Computed values

Within r2SCAN, the (11-20) surface of Cd2HgS3 (space group P3m1) (6.2 Å film) is found to have an ionization energy of 5.96 eV.
Within HSE06, a free-standing 2D crystal of CoCl₃ (cobalt trichloride) (space group #12) (2 layers) is found to have an ionization energy of 8.30 eV.
Within HISS, a free-standing 2D crystal of NiCl₂ (nickel(II) chloride) (space group #186) (2 layers) is found to have an ionization energy of 8.79 eV.
Within rMS-RPBEl, a (010)-oriented film of PbS₂ (lead(IV) sulfide) (about 10 Å thick, with Ge for the outermost Pb) is found to have an ionization energy of 4.47 eV.
Within HISS+SOC, the (001) surface of PtS2 (space group Fd-3m) (7.5 Å film) is found to have an ionization energy of 6.32 eV.
Within MS-B86bl, a (101̄1) slab of Ag2 Ca1 Li2 P2 (space group #166) (7.3 Å film) is found to have an ionization energy of 3.28 eV.
A (001) slab of N2 Sc1 Y1 (space group #141) (13.9 Å film) was studied in HSE06, where its ionization energy equals 3.72 eV.
Within r2SCAN, a (101) slab of Ge1 Se4 Sn1 (space group #112) (15.1 Å film) is found to have an ionization energy of 5.40 eV.
A neutral V_Te center in a sheet of S1 Te1 W1 (48-atom cell) was studied in PBEsol (remark: doubtful), where its ionization energy equals 5.76 eV.
Within PBEsol, a (112̄0) slab of Bi1 Ge1 Li1 Te3 (space group #156) (8.5 Å film) is found to have an ionization energy of 4.63 eV.
A free-standing 2D crystal of Ga8 Se5 Te3 (space group #8) (2 layers) was studied in HSE06+D3 (remark: doubtful), where its ionization energy equals 5.99 eV.
A (100) slab of Au5 Bi1 S4 (space group #2) (12.1 Å film) was studied in mBEEF, where its ionization energy equals 5.47 eV.
A (010) slab of Cl2 H3 Rb5 (space group #12) (6.5 Å film) was studied in HSE06 (remark: doubtful: the cells may differ in a second way, such as a distortion that only some of them made, so their differences needn't come from the stated change), where its ionization energy equals 4.05 eV.
Within r2SCAN, a (010) slab of Al3 As1 In1 Sb3 (space group #8) (10.8 Å film) is found to have an ionization energy of 5.10 eV.
Within HSE06, the (010) surface of SrMgZn2F8 (space group Cmmm) (10.6 Å film) is found to have an ionization energy of 9.03 eV.
Within vdW-DF3-opt2, a (110) slab of Ba1 P2 Sr1 Zn1 (space group #36) (8.2 Å film) is found to have an ionization energy of 3.15 eV.
Within HSE06, the (100) surface of Rb2CaCl2I2 (space group I4/mmm) (5.3 Å film) is found to have an ionization energy of 6.49 eV.
Within optB88-vdW, a (010) slab of Cs2 S4 Sr1 Zn2 (space group #12) (8.1 Å film) is found to have an ionization energy of 4.42 eV.
A (100) slab of As2 In5 N2 P1 (space group #44) (3.9 Å film) was studied in HSE06, where its ionization energy equals 5.82 eV.
Within r2SCAN, a sheet of W2SeTe3 (space group P2/m) (4 layers) is found to have an ionization energy of 4.59 eV.
Within SCAN+rVV10, a (112̄0) slab of KICl₂ (potassium dichloroiodate(I)) (space group #194) (12.5 Å film) is found to have an ionization energy of 6.01 eV.
A (010) slab of Bi2 F1 In1 O4 (space group #12) (3.4 Å film) was studied in r2SCAN, where its ionization energy equals 6.65 eV.
A (010) slab of Ag1 Bi2 Cl1 Se3 (space group #11) (4.1 Å film) was studied in MS1, where its ionization energy equals 5.47 eV.
Within r2SCAN, a (010) slab of M'-type dysprosium tantalate (5.4 Å film) (remark: not the ground state) is found to have an ionization energy of 6.08 eV.